DFT results

EuPd2Bi2 (P4/nmm, tetragonal) by r²SCAN+rVV10 -> d ln M/d ln V 0.03, bulk modulus B 78.5 GPa